| formula | symmetry | system | theory | result |
|---|---|---|---|---|
| HfTa4VC4 (hafnium tantalum vanadium carbide) | P2/m | Vac_Ta[0] (site 1 of 2), 30-site supercell | r2SCAN-L | density of states within about 0.4 eV of the Fermi energy 0.386 states/eV per atom |
| Mg-Pd-In compound Mg5PdIn | P4/mmm | Hg_In, sublattice concentration 1/4 | OFR2 | density of states within about 0.4 eV of the Fermi energy 0.365 states/eV per atom |
| HfZr3N4 (hafnium zirconium nitride) | C2/m | C_N (next to 1 Hf and 5 Zr), 25% C substitution | LAK | density of states within about 0.4 eV of the Fermi energy 0.273 states/eV per atom |
| Co-Pd-Ni compound Co2PdNi | P-6m2 | Ga_Ni, 12.5% Ga substitution | r2SCAN | density of states within about 0.4 eV of the Fermi energy 0.891 states/eV per atom; spin polarization P close to the Fermi level -64.52 %; cell spin magnetic moment 36.67 μB; largest local spin magnetic moment μ_spin 2.090 μB |
| YCr2O6 | P-31m | Mn substituting for Cr, 1 in 6 | HSE06 | density of states within about 0.4 eV of the Fermi energy 0.113 states/eV per atom; spin polarization P close to the Fermi level 100 %; cell spin magnetic moment 10 μB; largest local spin magnetic moment μ_spin 2.728 μB |
| AlB2-type TiB2 | - | Ga_Ti, sublattice concentration 1/8 | HSE06 | density of states within about 0.4 eV of the Fermi energy 0.108 states/eV per atom |
| Nb-Rh-Co compound Nb2RhCo | P4/mmm | - | PBEsol | density of states within about 0.4 eV of the Fermi energy 0.999 states/eV per atom |
| Y6InTe5 (yttrium indium telluride) | C2/m | - | LDA | density of states within about 0.4 eV of the Fermi energy 0.440 states/eV per atom |